Simulation summary

Q: What does LDA give for a (0001)-oriented Co2Si3 surface [No. 164] (13.9 Å thin film)?
A: The density of states within about 0.2 eV of the Fermi level is 0.526 states/eV per atom, the spin polarisation near the Fermi level is 2.00 % and the largest spin moment on one atom is 0.262 μB.

Q: What does AM05 give for a neutral Se-on-Hg antisite (site 3 of 3) in CdHg6ZnSe8 [P-42m] (32-atom cell, from the pure elements) (remark: doubtful: it includes the strain energy of another functional's geometry)?
A: The formation energy is 1.76 eV.

Task: estimate the r2SCAN+SOC result for a neutral Ag vacancy (site 1 of 4) in Sr3Ag8Sn [Cm] (36-atom cell).
Answer: density of states within about 0.4 eV of the Fermi level 0.388 states/eV per atom

Task: estimate the MS-B86bl result for a (110) slab of Au3Sn2Sb (≈13-Å-thick layer with the outermost Sn substituted by Ge, indices in the ordered crystal's lattice basis).
Answer: work function 4.56 eV

Task: estimate the SevenNet-l3i5 (machine-learned potential) result for Ac4CoCl5 [Immm].
Answer: volume 30.9 Å³/atom

Q: What does MS-PBEl give for BaPt2GeBi [No. 11]?
A: The density of states within about 0.2 eV of the Fermi level is 0.379 states/eV per atom.

Q: What does PBEsol+DMFT give for the (10-10) surface of Co5Ni [P-62m] (7.4 Å film)?
A: The largest lasting moment of a d shell in the paramagnet is 1.610 μB, the largest instantaneous moment of a d shell is 1.877 μB and the mass enhancement of the quasiparticles is 4.021.

Q: What does r²SCAN give for the neutral point defect Cu_As in Pd2CuAs [No. 225] (32-atom cell, chemical potentials of the pure elements) (remark: doubtful)?
A: The formation energy is 0.06 eV.

Task: estimate the r²SCAN result for Mn3Fe3Ni4 [No. 123].
Answer: density of states within about 0.2 eV of the Fermi level 0.730 states/eV per atom, spin polarisation near the Fermi level -2.73 % and largest spin moment on one atom 3.420 μB

Q: What does GFN1-xTB (tight binding) give for the neutral point defect Va_C (site 3 of 4) in Ge7Si3C4 [No. 8] (supercell of 42 atoms)?
A: The density of states within about 0.4 eV of the Fermi level is 0.244 states/eV per atom.

Task: estimate the LDA result for an ultrathin sheet of HfSe2 [No. 166] (2-layer slab).
Answer: electron affinity 5.38 eV

Task: estimate the HSE result for a (110)-oriented Sc2NiIn2Sn4 surface [No. 65] (12.4 Å thin film) (remark: doubtful: it includes the strain energy of another functional's geometry).
Answer: surface energy 0.94 J/m2

Task: estimate the r²SCAN result for the point defect Ge_Ti in delta′-Ti2N [No. 141] (substituted fraction x = 1/20).
Answer: substitution energy 3.80 eV

Task: estimate the r²SCAN result for a (100)-oriented FrCdP surface [No. 129] (11.2 Å thin film).
Answer: computed smallest direct gap 0.577 eV

Task: estimate the SevenNet-l3i5 (machine-learned potential) result for In3Ga3As2Sb4 [Cm].
Answer: formation energy -0.17 eV/atom

Q: What does r²SCAN give for the neutral point defect Va_Ge (site 1 of 5) in SnGe7 [No. 12] (supercell of 32 atoms)?
A: The mean outward shift of the defect site's first shell of neighbours is -0.324 Å and the largest shift of a host atom is 0.507 Å.

Task: estimate the MACE-MPA-0 (machine-learned potential) result for In4Al2B2SbAs7 [No. 8].
Answer: bulk modulus 64 GPa

Q: What does AM05 give for LaRhSiN [No. 129]?
A: The density of states within about 0.4 eV of the Fermi level is 0.359 states/eV per atom.

Task: estimate the HSE06@PBE result for the (100) surface of Zn2Sn2GeO8 [C2/m] (5.2 Å film).
Answer: computed smallest direct gap 4.103 eV

Task: estimate the LDA result for Sc4As2PSe [No. 10].
Answer: computed band gap 0.00 eV

Q: What does DD-RSH-CAM give for the point defect Te_I (5-fold site) in CsCaI3 [No. 63] (substituted fraction x = 1/18) (remark: doubtful)?
A: The computed widest gap near the Fermi level is 3.045 eV.

Q: What does HSE give for a (10-11)-oriented MgSnP surface [No. 166] (7.6 Å thin film)?
A: The work function is 4.24 eV.

Q: What does LDA+U give for a (100)-oriented CoI2O6 surface [No. 4] (10.8 Å thin film)?
A: The electron affinity is 4.14 eV.

Q: What does GGA-PBEsol give for TiAl3Cu12 [No. 42]?
A: The density of states within about 0.4 eV of the Fermi level is 0.312 states/eV per atom and the energy of mixing from TiCu3 and AlCu3 in the Pmmn structure is 8.210 meV/atom.